{"compound": "O vacancy with added N near the amorphous La2O3/amorphous HfO2 interface", "system": "0.5 Å into the amorphous HfO2 from interface 1", "method": "DFT-r2SCAN", "remark": "one site in one model; not checked against measurements", "dissociation energy for release of a free N atom, defect charge q = 0 in both initial and final states [eV]": 6.13, "dissociation energy for release of a free N atom, defect charge q = -1 in both initial and final states [eV]": 8.90, "binding energy with respect to atomic N (positive = exothermic binding) at EF = EC of amorphous La2O3 [eV]": 8.90}
{"compound": "(V_O + N) complex near the interface of a HfO2/SiO2 stack on a Si(001) substrate", "system": "0.1 Å into the amorphous SiO2 from interface 1, the upper (001) face of Si against SiO2", "method": "DFT-r2SCAN", "remark": "one site in one model; not checked against measurements", "dissociation energy for release of a free N atom, defect charge q = 0 in both initial and final states [eV]": 5.31, "energy gained on binding a free nitrogen atom when the Fermi level lies at the valence band maximum of silicon [eV]": 5.31, "N binding energy with respect to the isolated atom, Fermi energy at the centre of the Si band gap (positive if binding is favourable) [eV]": 5.46, "binding energy relative to an isolated N atom with the Fermi level at the Si conduction band minimum (positive = bound) [eV]": 5.84}
{"compound": "O vacancy with added N near the amorphous HfO2/amorphous In3GaZn2O8 interface", "system": "0.5 Å into the amorphous In3GaZn2O8 from interface 2", "method": "DFT-HSE06", "remark": "one site in one model; the defect moves or rebonds away from this site; a lower structure may be missing; not checked against measurements", "binding energy of N relative to a free N atom (positive if bound), Fermi level at the VBM of amorphous In3GaZn2O8 [eV]": 6.44, "E_bind of N (isolated-atom reference, positive = stable against loss of the atom), EF at mid-gap of amorphous In3GaZn2O8 [eV]": 3.04}
{"compound": "O vacancy with added N near the amorphous Al2O3/amorphous InGaZnO4 interface", "system": "0.2 Å into the amorphous InGaZnO4 from interface 1", "method": "DFT-r2SCAN", "remark": "one site in one model; a lower structure may be missing; the defect moves or rebonds away from this site; includes a wider rearrangement of the stack; its depth differs with its charge; not checked against measurements", "binding energy of N relative to a free N atom (positive if bound), Fermi level at the VBM of amorphous InGaZnO4 [eV]": 6.93, "E_bind of N (isolated-atom reference, positive = stable against loss of the atom), EF at mid-gap of amorphous InGaZnO4 [eV]": 4.67}
{"compound": "regular As–As bond with an extra N near the interface of As-terminated In0.5Ga0.5As(001) capped by Al2O3", "system": "1.2 Å into the In0.5Ga0.5As from interface 1, the upper As-terminated (001) face of In0.5Ga0.5As against Al2O3", "method": "DFT-HSE06", "remark": "one site in one model; not checked against measurements", "energy cost of removing the bound N as a free atom with EF at mid-gap of In0.5Ga0.5As [eV]": 3.49, "energy gain on capture of a neutral N atom from vacuum (Fermi level at the In0.5Ga0.5As conduction-band minimum, positive if exothermic) [eV]": 3.75}
{"compound": "a regular Ge-Ge bond with added N near the interface of GeO2 on Ge(001)", "system": "1.1 Å into the Ge from interface 1", "method": "HISS", "remark": "one site in one model; a nearby site is lower; a lower state of another sort isn't counted; not checked against measurements", "binding energy relative to an isolated N atom with the Fermi level at the Ge conduction band minimum (positive = bound) [eV]": 3.40}
{"compound": "V_As–N complex near the interface of Al2O3 with Ga-terminated GaAs(001)", "system": "1.7 Å into the GaAs from interface 1, the upper cation-terminated (001) face of GaAs against Al2O3", "method": "DFT-r2SCAN", "remark": "one site in one model; the defect moves or rebonds away from this site; not checked against measurements", "energy gain on capture of a neutral N atom from vacuum (Fermi level at the GaAs conduction-band minimum, positive if exothermic) [eV]": 5.48}
{"compound": "oxygen vacancy with an added nitrogen atom near the interface of Al2O3 deposited on GaN(0001)", "system": "1.1 Å into the amorphous Al2O3 from interface 2, the N face, (000-1), of GaN against Al2O3", "method": "DFT-HSE06", "remark": "one site in one model; a nearby site is lower; a lower state of another sort isn't counted; a lower structure may be missing; not checked against measurements", "Eb vs. free N atom (EF = EV of GaN, positive when bound) [eV]": 3.93}
{"compound": "N-decorated regular Si-Si bond near the Si4O5N2/Si(001) interface", "system": "0.1 Å into the amorphous Si4O5N2 from interface 2", "method": "DFT-r2SCAN", "remark": "one site in one model; a lower state of another sort isn't counted; the defect moves or rebonds away from this site; not checked against measurements", "binding energy relative to an isolated N atom with the Fermi level at the Si conduction band minimum (positive = bound) [eV]": 6.10}
{"compound": "O vacancy with added N near the amorphous Hf0.5Zr0.5O2/amorphous SiO2 interface", "system": "1.2 Å into the amorphous Hf0.5Zr0.5O2 from interface 1", "method": "DFT-r2SCAN", "remark": "one site in one model; the defect moves or rebonds away from this site; includes a wider rearrangement of the stack; not checked against measurements", "dissociation energy for release of a free N atom, defect charge q = +1 in both initial and final states [eV]": 4.13}
{"compound": "an O vacancy with added N near the interface of amorphous HfO2 on amorphous SiO2 (model 2)", "system": "1.0 Å into the amorphous HfO2 from interface 1", "method": "DFT-HSE06", "remark": "one site in one model; not checked against measurements", "dissociation energy for release of a free N atom, defect charge q = +1 in both initial and final states [eV]": 3.48, "dissociation energy for release of a free N atom, defect charge q = 0 in both initial and final states [eV]": 5.88, "binding energy with respect to atomic N (positive = exothermic binding) at EF = EC of amorphous HfO2 [eV]": 9.42}